Computed values

[LDA] tetragonal YGeS in P4/nmm: density of states within about 0.2 eV of the Fermi level = 0.343 states/eV per atom
[PBEsol] tetragonal TiPtAu in I4mm, (110) facet, 4.7 Å thick film: density of states within about 0.2 eV of the Fermi level = 0.828 states/eV per atom
[vdW-DF-cx] rhombohedral MgAu4CuAl2 in R-3m: density of states within about 0.2 eV of the Fermi level = 0.266 states/eV per atom
[r2SCAN+SOC] trigonal AuSnAs in P3m1, (11-20) facet, 9.8 Å thick film: density of states within about 0.2 eV of the Fermi level = 0.532 states/eV per atom
[HSE06] rhombohedral Ca4La in R-3m, (11-20) facet, 7.6 Å thick film: density of states within about 0.2 eV of the Fermi level = 0.954 states/eV per atom
[HSE06] La5In3 in I4/mcm, (101) surface, 5.5 Å film: density of states within about 0.2 eV of the Fermi level = 0.766 states/eV per atom
[r2SCAN] thulium (Tm), (001)-cut slab, around 8 angstroms thick, outermost thulium swapped out for yttrium (remark: doubtful): density of states within about 0.2 eV of the Fermi level = 2.439 states/eV per atom, spin polarisation near the Fermi level = 83.61 %
[rVV10] monoclinic ZrSeTe in P21/m: density of states within about 0.2 eV of the Fermi level = 0.179 states/eV per atom
[r2SCAN] orthorhombic CaNiGa2 in Cmcm, (001) facet, 10.3 Å thick film: density of states within about 0.2 eV of the Fermi level = 0.492 states/eV per atom
[rVV10] orthorhombic iridium diboride (IrB2) in Pmmn, (100) facet, 7.8 Å thick film: density of states within about 0.2 eV of the Fermi level = 0.244 states/eV per atom
[WC] tetragonal BaY4In5 in P4/mmm (remark: doubtful): density of states within about 0.2 eV of the Fermi level = 0.579 states/eV per atom
[HISS] tetragonal MgZr2Ti in P4/mmm, (110) facet, 4.3 Å thick film (remark: doubtful): density of states within about 0.2 eV of the Fermi level = 0.811 states/eV per atom
[PBEsol] hexagonal InGa4Bi in P6/mmm, (11-20) facet, 11.8 Å thick film (remark: doubtful): density of states within about 0.2 eV of the Fermi level = 0.475 states/eV per atom
[HSEsol] hexagonal MgNi2In in P63/mmc, (10-10) facet, 7.4 Å thick film (remark: doubtful): density of states within about 0.2 eV of the Fermi level = 0.487 states/eV per atom
[HSE03+SOC] Nb4Ru in C2/m, (100) surface, 12.9 Å film: density of states within about 0.2 eV of the Fermi level = 0.790 states/eV per atom
[PBEsol] YAu2 in I4/mmm, (001) surface, 8.9 Å film: density of states within about 0.2 eV of the Fermi level = 0.767 states/eV per atom
[LDA] cubic MgMnRhPt in F-43m, (110) facet, 8.6 Å thick film: density of states within about 0.2 eV of the Fermi level = 0.789 states/eV per atom, spin polarisation near the Fermi level = 37.41 %, largest spin moment on one atom = 3.588 μB
[PBEsol] tetragonal Mg2Pd in I4/mcm, (101) facet, 10.5 Å thick film: density of states within about 0.2 eV of the Fermi level = 0.438 states/eV per atom
[optB86b-vdW] tetragonal SrPd4Si4 in I4/m, (100) facet, 8.3 Å thick film: density of states within about 0.2 eV of the Fermi level = 0.292 states/eV per atom
[PBEsol] BaFeP in P4/nmm: density of states within about 0.2 eV of the Fermi level = 0.808 states/eV per atom
[r2SCAN] tetragonal MnFe7 in I4/mmm, (100) facet, 5.9 Å thick film: density of states within about 0.2 eV of the Fermi level = 0.842 states/eV per atom, spin polarisation near the Fermi level = -58.96 %, largest spin moment on one atom = 4.032 μB
[r2SCAN] orthorhombic Pt4Pd3 in Immm, (100) facet, 6.9 Å thick film: density of states within about 0.2 eV of the Fermi level = 1.671 states/eV per atom
[vdW-DF-cx] hexagonal Au7Cu2 in P-62m, (10-10) facet, 13.3 Å thick film: density of states within about 0.2 eV of the Fermi level = 0.263 states/eV per atom
[HSE06+D3(BJ)] orthorhombic TaNiTe2 in Pmna, nanosheet, 2L: density of states within about 0.2 eV of the Fermi level = 0.355 states/eV per atom